Ti2WB2 in P4/mbm was studied in r2SCAN meta-GGA, where its C33 equals 418.1 GPa, its C44 equals 187.8 GPa, its Poisson's ratio (Hill) equals 0.202, its polycrystalline longitudinal sound velocity equals 7.405 km s⁻¹, its speed of sound (shear waves, polycrystal) equals 4.525 km s⁻¹ and its Debye temperature derived from elastic moduli equals 659.4 K. Within GAM, MgCd2Zn2O5 in P1 is found to have a harmonic mean of the directional hole effective masses of 0.637 m0. Within N12, ZnSc2GeN4 in I-42m (remark: without LO-TO splitting) is found to have a highest Γ-point phonon frequency of 708 cm⁻¹. Within r2SCAN meta-GGA, Ir7Cd in Fm-3m (fixed Ir7Ga cell) is found to have a mean nearest-neighbour distance of 2.716 angstrom and an average of the 12 shortest interatomic distances from the Cd site of 2.716 angstrom.